First-principles data

As measured, Te (P3121) has a bulk modulus of 23.3 GPa (298 K). We ran PBE+D3(BJ) on tellurium in C2/m, monoclinic and found that its bulk modulus B_0 is 50 GPa.

Experimentally, GaN (P63mc) has a bulk modulus of 193 GPa (hexagonal, Voigt average of measured single-crystal stiffnesses). When wurtzite gallium mononitride in P6_3mc, hexagonal is calculated with PET-MAD-S 1.6+D3(BJ) (machine-learned potential), the bulk modulus B_0 is 193 GPa.